Simulation summary

La3Ni in Pnma | r²SCAN | shear modulus: 11.9 GPa | Young's modulus: 30.8 GPa | Poisson ratio: 0.29 | density: 6.47 g/cm³ | hydrostatic bulk modulus: 23.3 GPa | universal anisotropy index: 0.72
La2Rh4ZnSi3 in P-4m2, tetragonal | r²SCAN | resistivity times mean free path along worst axis: 35.0 ×10⁻¹⁶ Ω m²
Sc2Cu4Be3 in Fmmm | r²SCAN | reflectance (450 nm): 46 % | reflectance (550 nm): 49 % | reflectance (633 nm): 56 % | reflectance (650 nm): 59 %
LiPd2Sn in Fm-3m | r²SCAN | states at Fermi level with spin-orbit coupling: 0.38 per eV per atom
Tl2GaPuBr6 in P21/c, monoclinic | r²SCAN+U | electrons per atom (filled shells, Tl 6s): 2.0 | band centre from the valence band top (filled shells, Tl 6s): -4.02 eV | electrons per atom (filled shells, Tl 6p): 0.7 | electrons per atom (filled shells, Ga 4s): 1.9 | band centre from the valence band top (filled shells, Ga 4s): -3.13 eV | electrons per atom (filled shells, Ga 4p): 0.9
Au2BiSb in Pmmn, orthorhombic | r²SCAN+rVV10 | states at Fermi level with spin-orbit coupling: 0.40 per eV per atom
KBaAmWO6 in F-43m | r²SCAN | energy above hull: 28 meV/atom | cohesive energy: 5.81 eV/atom | density: 7.65 g/cm³ | formation energy with spin-orbit coupling: -2.802 eV/atom
HfZr6Zn5 in Immm | r²SCAN | unscreened plasma energy of free electrons: 2.47 eV | least unscreened plasma energy over polarisations: 2.38 eV | lowest plasmon: 15.14 eV | plasmonic quality −ε1/ε2 at 633 nm: 0.13 | sunlight absorbed by an opaque piece: 40 % | daylight through a 10 nm film: 25 %
Pt2RhSi in C2/m, monoclinic | r²SCAN | interband ε2 (3 eV): 17 | interband ε2 (5 eV): 8.4
RbSr2AtO6 in R-3, rhombohedral | r²SCAN | field gradient Vzz (Rb): 3.66 ×10²¹ V/m² | field gradient's asymmetry (Rb): 0.00 | quadrupole coupling size (Rb): 11.8 MHz | highest NQR line (Rb): 5.91 MHz | field gradient Vzz (Sr): 6.28 ×10²¹ V/m² | field gradient's asymmetry (Sr): 0.00
Ca8SnN2 in Immm, orthorhombic | r²SCAN+rVV10 | elastic constant (C44): 9.7 GPa | elastic constant (C55): 36.6 GPa | elastic constant (C66): 30.2 GPa
K6H2ClF3 in C2/m | r²SCAN | mean Bader basin volume (K): 21.5 Å³ | mean Bader basin volume (H): 21.5 Å³ | mean Bader basin volume (Cl): 34.4 Å³ | mean Bader basin volume (F): 19.5 Å³